Relaxed structures from a DFT study of the step HfCp(NMe2)3 → Hf(C5H5)(NMe2)2* + NMe2* on bare Si(100), with buckled dimers (p(2×2))

They can include metastable forms, forms that only their symmetry keeps from distorting, and reference structures, such as a clean host or a free molecule. Many lattices were held, and may come from another functional. Learned potentials proposed many of the starting structures, and made any amorphous part.

A slab (11 C, 39 H, 1 Hf, 3 N and 56 Si atoms), relaxed in r2SCAN+rVV10 with the first 32 atoms held:
110
Lattice="10.8715 0 0 0 10.8715 0 0 0 24" pbc="T T F"
H 0.814 0.797 4.757
H 6.227 0.815 4.75
H 1.92 1.904 4.757
H 7.338 1.927 4.75
H 3.515 3.532 4.757
H 8.969 3.509 4.75
H 4.622 4.638 4.757
H 10.08 4.62 4.75
H 6.25 6.233 4.757
H 0.791 6.251 4.75
H 7.356 7.339 4.757
H 1.903 7.362 4.75
H 3.533 8.945 4.75
H 8.951 8.968 4.757
H 4.644 10.056 4.75
H 10.057 10.074 4.757
Si 0 0 5.678
Si 5.436 0 5.678
Si 2.718 2.718 5.678
Si 8.154 2.718 5.678
Si 0 5.436 5.678
Si 5.436 5.436 5.678
Si 2.718 8.154 5.678
Si 8.154 8.154 5.678
Si 4.077 1.359 7.037
Si 9.513 1.359 7.037
Si 1.359 4.077 7.037
Si 6.795 4.077 7.037
Si 4.077 6.795 7.037
Si 9.513 6.795 7.037
Si 1.359 9.513 7.037
Si 6.795 9.513 7.037
Si 8.141 0.005 8.385
Si 5.478 2.679 8.388
Si 10.835 2.754 8.393
Si 2.718 5.446 8.391
Si 8.163 5.426 8.401
Si 0.043 8.105 8.384
Si 5.393 8.197 8.395
Si 2.729 10.862 8.398
Si 9.534 9.492 9.641
Si 1.353 1.384 9.667
Si 4.106 4.059 9.661
Si 6.773 6.82 9.667
Si 6.807 1.331 9.825
Si 9.499 4.089 9.841
Si 1.384 6.776 9.828
Si 4.055 9.528 9.85
Si 2.707 2.747 10.985
Si 5.425 5.458 10.996
Si 8.164 8.159 10.979
Si 10.869 10.867 10.96
Si 5.414 0.024 11.246
Si 8.157 2.686 11.223
Si 0.036 5.416 11.226
Si 2.699 8.161 11.251
Si 9.64 1.294 12.458
Si 4.066 1.538 12.503
Si 1.432 3.983 12.507
Si 6.63 4.009 12.472
Si 4.095 6.688 12.498
Si 9.583 6.949 12.454
Si 6.854 9.437 12.468
Si 1.181 9.517 12.5
Si 7.587 6 13.094
Si 1.999 0.717 13.201
Si 8.762 10.283 13.625
Si 5.942 7.569 13.653
Si 0.426 2.288 13.837
Si 3.257 4.871 13.757
Si 4.966 3.195 13.955
Si 10.417 8.577 13.973
H 6.772 1.262 14.413
H 3.661 9.431 14.611
H 1.939 7.166 14.701
H 8.279 2.031 14.95
C 7.528 1.27 15.199
H 0.771 5.95 15.239
N 8.163 10.811 15.315
N 2.829 5.388 15.378
C 1.77 6.377 15.44
H 4.836 0.791 15.519
H 8.312 6.407 15.509
C 4.195 9.53 15.548
Hf 6.713 9.072 15.687
C 4.825 10.698 16.016
H 9.945 0.822 16.064
H 7.043 1.552 16.138
C 9.234 0.032 16.337
H 3.526 3.683 16.386
H 1.76 3.878 16.443
H 1.733 6.853 16.429
H 4.074 7.468 16.387
H 9.764 9.954 16.411
C 2.721 4.418 16.458
C 4.402 8.495 16.497
C 8.498 6.677 16.553
H 9.587 6.687 16.697
N 7.931 7.978 16.871
H 8.067 5.888 17.187
H 8.789 0.284 17.307
C 5.441 10.391 17.263
H 2.805 4.933 17.425
C 5.146 9.032 17.568
H 5.97 0.218 17.9
C 8.249 8.327 18.243
H 9.338 8.386 18.384
H 5.466 8.493 18.448
H 7.829 9.298 18.52
H 7.864 7.574 18.949

A slab (11 C, 39 H, 1 Hf, 3 N and 56 Si atoms), relaxed in rev-vdW-DF2 with the first 32 atoms held:
110
Lattice="10.8715 0 0 0 10.8715 0 0 0 24" pbc="T T F"
H 0.814 0.797 4.757
H 6.227 0.815 4.75
H 1.92 1.904 4.757
H 7.338 1.927 4.75
H 3.515 3.532 4.757
H 8.969 3.509 4.75
H 4.622 4.638 4.757
H 10.08 4.62 4.75
H 6.25 6.233 4.757
H 0.791 6.251 4.75
H 7.356 7.339 4.757
H 1.903 7.362 4.75
H 3.533 8.945 4.75
H 8.951 8.968 4.757
H 4.644 10.056 4.75
H 10.057 10.074 4.757
Si 0 0 5.678
Si 5.436 0 5.678
Si 2.718 2.718 5.678
Si 8.154 2.718 5.678
Si 0 5.436 5.678
Si 5.436 5.436 5.678
Si 2.718 8.154 5.678
Si 8.154 8.154 5.678
Si 4.077 1.359 7.037
Si 9.513 1.359 7.037
Si 1.359 4.077 7.037
Si 6.795 4.077 7.037
Si 4.077 6.795 7.037
Si 9.513 6.795 7.037
Si 1.359 9.513 7.037
Si 6.795 9.513 7.037
Si 8.141 0.005 8.395
Si 5.478 2.677 8.399
Si 10.835 2.754 8.406
Si 2.717 5.446 8.4
Si 8.161 5.428 8.414
Si 0.042 8.106 8.397
Si 5.395 8.197 8.408
Si 2.729 10.862 8.41
Si 1.354 1.383 9.692
Si 4.102 4.058 9.679
Si 6.774 6.822 9.696
Si 9.532 9.493 9.666
Si 6.808 1.329 9.843
Si 1.386 6.776 9.845
Si 9.498 4.091 9.86
Si 4.057 9.53 9.87
Si 2.704 2.75 11.02
Si 5.418 5.458 11.024
Si 8.163 8.164 11.021
Si 10.867 10.869 10.995
Si 8.156 2.686 11.249
Si 5.413 0.029 11.277
Si 0.038 5.417 11.252
Si 2.698 8.165 11.276
Si 9.644 1.307 12.502
Si 4.078 1.551 12.548
Si 6.623 4.005 12.502
Si 4.084 6.687 12.536
Si 9.605 6.962 12.496
Si 6.847 9.445 12.521
Si 1.183 9.516 12.542
Si 1.42 3.979 12.553
Si 7.601 6 13.124
Si 1.998 0.729 13.244
Si 5.937 7.561 13.7
Si 8.772 10.282 13.673
Si 3.255 4.862 13.803
Si 0.41 2.305 13.932
Si 4.984 3.191 14.038
Si 10.437 8.57 14.057
H 6.789 1.29 14.494
H 3.671 9.475 14.6
H 1.871 7.13 14.741
H 8.318 2.05 15.029
C 7.557 1.286 15.281
H 0.737 5.885 15.337
N 2.824 5.383 15.439
N 8.183 10.818 15.385
C 1.738 6.346 15.506
H 8.259 6.341 15.533
H 4.844 0.816 15.595
C 4.197 9.545 15.555
Hf 6.719 9.071 15.727
H 9.988 0.812 16.131
C 4.824 10.702 16.068
H 7.079 1.571 16.234
H 4.052 7.448 16.34
C 9.265 0.02 16.402
H 3.607 3.708 16.459
C 2.771 4.422 16.536
H 1.71 6.847 16.494
C 4.386 8.478 16.482
H 9.792 9.929 16.464
H 1.822 3.843 16.55
C 8.44 6.603 16.59
H 9.535 6.562 16.756
N 7.922 7.93 16.902
H 7.96 5.824 17.219
C 5.424 10.357 17.32
H 8.828 0.27 17.387
H 2.857 4.957 17.504
C 5.12 8.984 17.582
H 5.947 0.17 17.989
C 8.235 8.27 18.282
H 9.333 8.286 18.44
H 5.422 8.416 18.461
H 7.847 9.264 18.555
H 7.808 7.527 18.99

A slab (11 C, 39 H, 1 Hf, 3 N and 56 Si atoms), relaxed in PBEsol with the first 32 atoms held:
110
Lattice="10.8715 0 0 0 10.8715 0 0 0 24" pbc="T T F"
H 0.814 0.797 4.757
H 6.227 0.815 4.75
H 1.92 1.904 4.757
H 7.338 1.927 4.75
H 3.515 3.532 4.757
H 8.969 3.509 4.75
H 4.622 4.638 4.757
H 10.08 4.62 4.75
H 6.25 6.233 4.757
H 0.791 6.251 4.75
H 7.356 7.339 4.757
H 1.903 7.362 4.75
H 3.533 8.945 4.75
H 8.951 8.968 4.757
H 4.644 10.056 4.75
H 10.057 10.074 4.757
Si 0 0 5.678
Si 5.436 0 5.678
Si 2.718 2.718 5.678
Si 8.154 2.718 5.678
Si 0 5.436 5.678
Si 5.436 5.436 5.678
Si 2.718 8.154 5.678
Si 8.154 8.154 5.678
Si 4.077 1.359 7.037
Si 9.513 1.359 7.037
Si 1.359 4.077 7.037
Si 6.795 4.077 7.037
Si 4.077 6.795 7.037
Si 9.513 6.795 7.037
Si 1.359 9.513 7.037
Si 6.795 9.513 7.037
Si 8.142 0.005 8.382
Si 5.48 2.675 8.387
Si 10.833 2.755 8.394
Si 2.72 5.444 8.388
Si 8.161 5.43 8.403
Si 0.046 8.101 8.384
Si 5.391 8.199 8.396
Si 2.731 10.861 8.398
Si 9.535 9.492 9.638
Si 1.359 1.389 9.668
Si 4.112 4.064 9.658
Si 6.775 6.828 9.674
Si 6.81 1.328 9.821
Si 9.497 4.092 9.839
Si 1.388 6.771 9.825
Si 4.056 9.529 9.852
Si 2.712 2.753 10.987
Si 5.428 5.461 11.001
Si 8.166 8.169 10.989
Si 0.006 10.864 10.957
Si 5.418 0.028 11.244
Si 8.152 2.689 11.216
Si 0.039 5.413 11.221
Si 2.696 8.158 11.246
Si 9.65 1.305 12.441
Si 9.596 6.957 12.444
Si 4.081 1.548 12.498
Si 1.424 3.977 12.51
Si 6.615 3.995 12.472
Si 4.086 6.687 12.497
Si 6.847 9.442 12.482
Si 1.172 9.498 12.5
Si 7.575 6.011 13.037
Si 1.991 0.722 13.131
Si 8.788 10.278 13.607
Si 5.937 7.563 13.651
Si 0.427 2.278 13.844
Si 3.262 4.857 13.753
Si 4.973 3.18 13.986
Si 10.423 8.559 13.996
H 6.859 1.34 14.415
H 3.765 9.609 14.516
H 1.92 7.148 14.692
H 8.416 2.055 14.945
C 7.634 1.31 15.201
H 0.763 5.928 15.287
N 8.227 10.84 15.306
N 2.835 5.378 15.382
H 8.361 6.513 15.394
C 1.778 6.36 15.456
C 4.293 9.641 15.475
H 4.997 0.89 15.554
Hf 6.773 9.102 15.632
H 10.035 0.814 16.045
C 4.953 10.765 16.011
H 7.164 1.61 16.156
H 4.079 7.533 16.215
C 9.307 0.019 16.311
H 3.6 3.689 16.372
H 1.765 6.857 16.448
C 4.451 8.55 16.375
H 9.832 9.921 16.351
H 1.813 3.827 16.451
C 2.764 4.407 16.456
C 8.537 6.73 16.467
H 9.637 6.741 16.617
N 7.952 8 16.853
H 8.108 5.892 17.056
H 8.88 0.25 17.306
C 5.537 10.377 17.253
H 2.843 4.922 17.436
C 5.199 9.011 17.484
H 6.087 0.16 17.934
C 8.232 8.274 18.243
H 5.489 8.414 18.349
H 9.329 8.327 18.418
H 7.801 9.237 18.565
H 7.835 7.475 18.907
